Formula	Symmetry	System	Functional	Remark	Result	observed
tetragonal Na2FrSbS4	I-42m, No. 121	v_{Sb}×, supercell of 32 atoms	PBEsol	-	total spin moment per cell 5 Bohr magnetons; largest single-site spin moment (m_max) 0.948 Bohr magnetons	-
tetragonal AlCuAgTi(110) slab	P4mm, No. 99	8.0 Å thick film	LDA	doubtful: it includes the strain energy of another functional's geometry	surface energy 1.78 J/m2	-
tetragonal CoFeMn14	P4/mmm, No. 123	v_{Mn}× (site 2 of 5), supercell of 32 atoms	r²SCAN	doubtful: two programs disagree under PBEsol	DOS near EF (about ±0.4 eV) 0.780 states/eV per atom; spin polarization near EF -39.92 %; total spin moment per cell 107.7 Bohr magnetons; largest single-site spin moment (m_max) 3.795 Bohr magnetons	-
tetragonal Sn2CuPt9	P4/mmm, No. 123	Ir_{Pt} (site 4 of 4), 1 of 18 replaced	r²SCAN	-	DOS near EF (about ±0.4 eV) 0.724 states/eV per atom	-
Y2MnCuC	P4/mmm	neutral Cu-on-Mn antisite, 30-atom cell	r²SCAN+rVV10	not the ground state	DOS near EF (about ±0.4 eV) 0.519 states/eV per atom; spin polarization near EF -3.77 %; total spin moment per cell 12.96 Bohr magnetons; largest single-site spin moment (m_max) 3.049 Bohr magnetons	-
orthorhombic V2Mg3O8	Cmce, No. 64	Ru_{V}, 1 of 4 replaced	SCAN0	-	computed widest band gap in the vicinity of the Fermi level 2.922 eV; computed E_gap (HOMO-LUMO) 2.922 eV; total spin moment per cell 1 Bohr magnetons; largest single-site spin moment (m_max) 0.656 Bohr magnetons	undoped V2Mg3O8 (Cmce): optical gap 3.85 eV (fundamental absorption boundary, optical absorption)
Ba2AuSe	Cmcm	-	PET-OMAD-S (machine-learned potential)	-	mean atomic volume 34.3 A^3/atom	-
pyrite-type SiN2	-	-	RS-DDH	-	computed widest band gap in the vicinity of the Fermi level 7.051 eV; computed E_gap (HOMO-LUMO) 7.051 eV	-
orthorhombic Bi2O3(010) slab	Pbcn, No. 60	10.4 Å thick film	r²SCAN+D4	-	ionisation energy 5.06 eV	-
Hf2TaNbGe2	Immm	(100) surface, 3.8 Å film	r²SCAN+SOC	-	DOS near EF (about ±0.2 eV) 1.328 states/eV per atom	-
monoclinic SnLa2BaO6(001) slab	P2_1/c, No. 14	4.4 Å thick film	HISS	-	computed band gap 3.55 eV	-
trigonal Pt2Sn2TaSe10	P-3m1, No. 164	Sn_{Pt}×, 45-atom host supercell, chemical potentials taken from the elemental phases	rVV10	-	ΔEf 0.03 eV	-
orthorhombic In2Rh3Mg(010) slab	Cmmm, No. 65	6.7 Å thick film	LDA	-	work function φ 4.79 eV	-
tetragonal Co2MnScC	P4/mmm, No. 123	-	r²SCAN	doubtful	element-resolved orbital moment for the most magnetic element 0.023 Bohr magnetons	-
SrSnS2	P21/m	(010) surface, 10.4 Å film	PBEsol	-	ionisation energy 3.83 eV	-
monoclinic HgBa2PSb	P2_1/m, No. 11	-	PBEsol	without LO-TO splitting	maximum zone-center phonon frequency (no LO-TO splitting) 306 1/cm	-
tetragonal Pt2WTiSi4	P4/mmm, No. 123	Ta_{Ti}, 1 of 4 replaced	vdW-DF3-opt1	-	substitutional energy 0.81 eV	-
trigonal NiSn2F6	P-3, No. 147	isolated sheet, number of layers: 1	r²SCAN	-	harmonic average of the effective mass of holes over crystal directions 4.711 m0; largest single-site spin moment (m_max) 1.751 Bohr magnetons	-
monoclinic HgCu2SiS2Te2	C2, No. 5	-	r²SCAN	-	lattice parameter a 12.30 Å; b-axis length 5.821 Å; c-axis length 5.802 Å	-
monoclinic AgCaSr(001) slab	C2/m, No. 12	7.2 Å thick film	MS-PBEl	-	work function φ 2.71 eV	-
Mn6CN2	P-31m	Cl substituting for N, 1 in 6	PBEsol	-	DOS near EF (about ±0.4 eV) 0.912 states/eV per atom; spin polarization near EF 12.16 %; total spin moment per cell 32.41 Bohr magnetons; largest single-site spin moment (m_max) 1.837 Bohr magnetons	-
tetragonal Al5Sc4Mg(110) slab	P4/mmm, No. 123	4.5 Å thick film	HSE12s	doubtful: it includes the strain energy of another functional's geometry	surface energy 1.11 J/m2	-
tetragonal Y2MgCa	P4/mmm, No. 123	-	r²SCAN	-	computed band gap 0.00 eV	-
orthorhombic NiMn	Pmma, No. 51	-	LDA	-	net spin moment 0.00 μB/atom	-